{"formula": "Al₄CuNi₂Co", "sg": "#99", "case": "neutral vacancy on the Cu sublattice, relative to the pure elements, supercell of 32 atoms", "xc": "GGA-PBEsol", "formation energy [eV]": 0.57}
{"formula": "Ni₂VSi₃", "sg": "#160", "case": "neutral Si-on-Ni antisite defect (next to 5 Si and 3 V), relative to the pure elements, supercell of 24 atoms", "xc": "HSE", "remark": "doubtful: it includes the strain energy of another functional's geometry", "formation energy [eV]": 1.72}
{"formula": "Cu₄Pd₄Pt", "sg": "#139", "case": "neutral Pt-on-Cu antisite defect, relative to the pure elements, supercell of 27 atoms", "xc": "PET-OMat-S (machine-learned potential)", "formation energy [eV]": 0.10}
{"formula": "PtHf₃S₄Se₄", "sg": "#8", "case": "neutral vacancy on the S sublattice (site 1 of 4), relative to the pure elements, supercell of 24 atoms", "xc": "rev-vdW-DF2", "formation energy [eV]": 1.93}
{"formula": "La2Ir4CuSi3", "sg": "P-4m2", "case": "neutral Si vacancy (5-fold site), 30-atom cell, from the pure elements", "xc": "SOGGA", "remark": "doubtful: it includes the strain energy of another functional's geometry", "formation energy [eV]": 4.38}
{"formula": "Nb₂Zr₂C₃", "sg": "#166", "case": "neutral vacancy on the C sublattice (next to 6 Nb), relative to the pure elements, supercell of 28 atoms", "xc": "r²SCAN", "formation energy [eV]": 0.51}
{"formula": "Bi₂Ca₃Sb", "sg": "#162", "case": "neutral interstitial Sb, relative to the pure elements, supercell of 36 atoms", "xc": "SOGGA", "remark": "doubtful: it includes the strain energy of another functional's geometry", "formation energy [eV]": 0.30}
{"formula": "ZnMgSe₂", "sg": "#8", "case": "neutral vacancy on the Se sublattice (next to 4 Zn), +0.8% biaxial strain in the (10-10) plane (cubic {211}), 32-atom supercell, referenced to the pure elements", "xc": "PET-OMat-S (machine-learned potential)", "formation energy [eV]": 3.33}
{"formula": "gamma titanium aluminide", "case": "neutral vacancy on the Al sublattice, 32-site supercell, μ_Al at the Al-rich limit", "xc": "r²SCAN", "formation energy [eV]": 3.01}
{"formula": "Ni₂Hf₂Si₃", "sg": "#11", "case": "neutral vacancy on the Si sublattice (6-fold site), relative to the pure elements, supercell of 28 atoms", "xc": "r²SCAN", "formation energy [eV]": 3.30}
{"formula": "FeNiSb6", "sg": "C2/m", "case": "neutral Sb interstitial, 32-atom cell, from the pure elements", "xc": "LAK", "remark": "doubtful: it includes the strain energy of another functional's geometry", "formation energy [eV]": 2.60}
{"formula": "RbAg2FeV2O8", "sg": "P-3", "case": "neutral V-on-Ag antisite, 42-atom cell, from the pure elements", "xc": "GGA-PBEsol", "remark": "not the ground state", "formation energy [eV]": -2.35}